Computed values

At the DFT-LDA level, BiVS4 [P2/m] (-1.5% uniaxial strain along [010]) (remark: doubtful: the average over energy may be far from the value at the Fermi level itself, and can even change the other way) shows a density of states within about 0.2 eV of the Fermi level of 0.362 states/eV per atom. At the r²SCAN level, rhombohedral Sc5N4P [R-3m] shows a density of states within about 0.2 eV of the Fermi level of 0.151 states/eV per atom. According to GGA-PBE, trigonal MoW [P3m1] (at the lattice parameters of TiW) has a density of states within about 0.2 eV of the Fermi level of 1.099 states/eV per atom. At the r²SCAN level, monoclinic MoCrC2S2 [P2/m] shows a density of states within about 0.2 eV of the Fermi level of 0.447 states/eV per atom. According to GGA-PBEsol, tetragonal VMoO5 [I4mm] (at the lattice parameters of NbMoO5) has a density of states within about 0.2 eV of the Fermi level of 0.340 states/eV per atom. At the DFT-LDA level, L10 NiCu [P4/mmm] (remark: doubtful) shows a density of states within about 0.2 eV of the Fermi level of 1.068 states/eV per atom. At the r²SCAN level, monoclinic AlPb [C2/m] shows a density of states within about 0.2 eV of the Fermi level of 0.416 states/eV per atom and a mean Fermi velocity of 11.86 10⁵ m/s. According to GGA-PBEsol, Na4Au2CS [Amm2] (remark: doubtful) has a density of states within about 0.2 eV of the Fermi level of 0.043 states/eV per atom. At the rSCAN level, an atomically thin sheet of HfZrSn2Se8 shows a density of states within about 0.2 eV of the Fermi level of 0.140 states/eV per atom. At the DFT-LDA level, PtPdNi2Si4 [Pm] (-2% biaxial strain in the (010) plane) shows a density of states within about 0.2 eV of the Fermi level of 0.304 states/eV per atom, an energy relative to the unstrained cell of 6.654 meV/atom and a mean in-plane stress, positive in tension of -4.147 GPa. According to GGA-PBEsol, cubic HfN [Fm-3m] (at the lattice parameters of HfC) has a density of states within about 0.2 eV of the Fermi level of 0.329 states/eV per atom and a mean Fermi velocity of 10.25 10⁵ m/s. According to DFT-LDA, tetragonal Mo2N [I4_1/amd] has a density of states within about 0.2 eV of the Fermi level of 0.661 states/eV per atom. According to GGA-PBEsol, cubic Pb2ZrNbO6 [Fm-3m] (+0.8% (001) biaxial strain) has a density of states within about 0.2 eV of the Fermi level of 0.378 states/eV per atom, an energy relative to the unstrained cell of 1.802 meV/atom and a mean in-plane stress, positive in tension of 2.857 GPa. At the WC level, cubic Hf3TiN4 [Pm-3m] (uniaxial [111] strain of +1.2%) shows a density of states within about 0.2 eV of the Fermi level of 0.361 states/eV per atom. According to PBE+U, AlB2-type HoB2 (remark: doubtful) has a density of states within about 0.2 eV of the Fermi level of 0.325 states/eV per atom and a spin polarisation near the Fermi level of -2.90 %. At the GGA-PBE level, orthorhombic Ta3Al5 [Pmmm] shows a density of states within about 0.2 eV of the Fermi level of 0.504 states/eV per atom.